Computed values

- zinc-blende CdTe, substitutional arsenic on the tellurium site (AsTe), chemical potentials referenced to the elemental phases: r²SCAN+rVV10 with HSE06 band edges (remark: not checked against measurements) formation energy with Fermi level in mid gap 1.26 eV, most stable charge with Fermi level in mid gap -1 e